Fe substituting for Zn in Zn2SiO4 in I-42d (1 in 12) was studied in r²SCAN+rVV10, where its substitution energy equals 1.01 eV.

An antimony dopant on a selenium site (site 1 of 3) in monoclinic Ge4SSe3 in P2_1, no. 4 (1 in 12) was studied in GAM (remark: doubtful: it includes the strain energy of another functional's geometry), where its substitution energy equals 1.63 eV.

An aluminum dopant on a boron site in rhombohedral Ga2SrB2O7 in R32, no. 155 (1 in 8) was studied in optPBE-vdW (remark: doubtful: it includes the strain energy of another functional's geometry), where its substitution energy equals 0.14 eV.

Within PBEsol, a gold dopant on a palladium site (4-fold site) in trigonal Pd2Si in P31m, no. 157 (1 in 18) is found to have a substitution energy of 1.10 eV.

A lead dopant on a tin site in monoclinic SnCdCu2S2Se2 in C2, no. 5 (1 in 4) was studied in r²SCAN, where its substitution energy equals 0.65 eV.

Within MS-B86bl, Au substituting for Pd (site 2 of 4) in Pd9AgBi2 in P4/mmm (1 in 18) (remark: doubtful: it includes the strain energy of another functional's geometry) is found to have a substitution energy of 0.23 eV.

Within PET-OMat-S (machine-learned potential), a nickel dopant on a ruthenium site in monoclinic Zn2RuLa4 in C2/m, no. 12 (1 in 4) is found to have a substitution energy of 0.28 eV.

Within WC, a tin dopant on a palladium site in orthorhombic PdZrSi in Pnma, no. 62 (1 in 8) (remark: doubtful: it includes the strain energy of another functional's geometry) is found to have a substitution energy of 2.49 eV.

Within r²SCAN+rVV10, a gold dopant on a silver site in cubic ZnAgYLa in F-43m, no. 216 (1 in 8) (remark: doubtful: it includes the strain energy of another functional's geometry) is found to have a substitution energy of -1.16 eV.

A cobalt dopant on a palladium site in cubic ZnAgPd2 in Fm-3m, no. 225 (1 in 16) was studied in r²SCAN (remark: doubtful: the run may have ended in a false, metastable or unconverged electronic or spin state), where its substitution energy equals 1.92 eV.

Within PBEsol, Mo substituting for Ru in Ru2Al3 in I4/mmm (1 in 10) is found to have a substitution energy of 1.79 eV.

A copper dopant on a silver site (site 1 of 2) in hexagonal InAg6Sb in P-6m2, no. 187 (1 in 18) was studied in PBEsol (remark: doubtful), where its substitution energy equals 0.31 eV.

Within SevenNet-0 (machine-learned potential), S substituting for O in Hf3ZrO in Pm-3m (1 in 8) is found to have a substitution energy of 3.12 eV.

Within r²SCAN+D3(BJ), Pb substituting for In (next to 2 As and 2 Sb) in In3Al3As4Sb2 in Cm (1 in 9) (remark: doubtful: it includes the strain energy of another functional's geometry) is found to have a substitution energy of 1.32 eV.

A lanthanum dopant on a strontium site (14-fold site) in hexagonal Ga5InSr3Ba2 in P-6m2, no. 187 (1 in 12) was studied in r²SCAN+SOC (remark: doubtful: it includes the strain energy of another functional's geometry), where its substitution energy equals -0.35 eV.

A ruthenium dopant on an iridium site in tetragonal AlIr2Ti in I4/mmm, no. 139 (1 in 16) was studied in PBEsol, where its substitution energy equals 0.32 eV.

Within PET-MAD-S 1.6 (machine-learned potential), a lutetium dopant on a lanthanum site in tetragonal Al2Ga2La in I4/mmm, no. 139 (1 in 9) is found to have a substitution energy of 1.28 eV.

Within PET-OMat-S (machine-learned potential), an yttrium dopant on a lead site in galena (PbS) (1 in 16) is found to have a substitution energy of -3.35 eV.

A ruthenium dopant on a cobalt site (site 1 of 4) in trigonal SnCo8Sc3 in P3m1, no. 156 (1 in 24) was studied in r²SCAN+rVV10 (remark: doubtful: it includes the strain energy of another functional's geometry), where its substitution energy equals -0.20 eV.

Within MACE-MPA-0 (machine-learned potential), P substituting for S (site 1 of 2) in HgZnS2 in Pna21 (1 in 16) is found to have a substitution energy of 1.14 eV.

Within PET-MAD-S 1.6 (machine-learned potential), a tin dopant on an arsenic site in trigonal Bi4As2Se3 in P-3m1, no. 164 (1 in 8) (remark: doubtful: it includes the strain energy of another functional's geometry) is found to have a substitution energy of 1.10 eV.

A calcium dopant on a strontium site in monoclinic WSrO4 in C2/c, no. 15 (1 in 4) was studied in LDA (remark: doubtful: it includes the strain energy of another functional's geometry), where its substitution energy equals 0.12 eV.

Within PET-OMAD-S (machine-learned potential), In substituting for Ti in L12 TiAl3 in Pm-3m (1 in 8) is found to have a substitution energy of 2.50 eV.

A hydrogen dopant on a fluorine site in rhombohedral GaTlK2F6 in R-3, no. 148 (1 in 18) was studied in r²SCAN+rVV10, where its substitution energy equals 4.40 eV.

Within r²SCAN+SOC, an antimony dopant on a zirconium site (site 1 of 4) in trigonal Zr5Te6 in P-3m1, no. 164 (1 in 15) (remark: doubtful: it includes the strain energy of another functional's geometry) is found to have a substitution energy of 3.12 eV.

A zinc dopant on a lithium site in B3 LiCl (1 in 27) was studied in AM05 (remark: doubtful: it includes the strain energy of another functional's geometry), where its substitution energy equals 3.76 eV.

Within PBEsol, a sulfur dopant on a nitrogen site in cubic SnMn3N in Pm-3m, no. 221 (1 in 7) is found to have a substitution energy of 1.85 eV.

Within LDA, a magnesium dopant on a titanium site in hexagonal Ga6Ti in P6_3/mmc, no. 194 (1 in 6) (remark: doubtful: it includes the strain energy of another functional's geometry) is found to have a substitution energy of 1.98 eV.

Within WC, Ge substituting for P (next to 4 In) in In4AlP4Sb in I-4m2 (1 in 12) (remark: doubtful: it includes the strain energy of another functional's geometry) is found to have a substitution energy of 0.95 eV.

Within MACE-MPA-0 (machine-learned potential), a chromium dopant on a ruthenium site in B2 RuSi (1 in 16) is found to have a substitution energy of 1.27 eV.

A lead dopant on a germanium site (site 3 of 3) in monoclinic Rh4Ge3Si in Pm, no. 6 (1 in 12) was studied in N12 (remark: doubtful: it includes the strain energy of another functional's geometry), where its substitution energy equals 1.89 eV.

Ga substituting for Pb in PbZrO3 in Imma (1 in 8) was studied in HSE06 (remark: doubtful: it includes the strain energy of another functional's geometry), where its substitution energy equals 1.55 eV.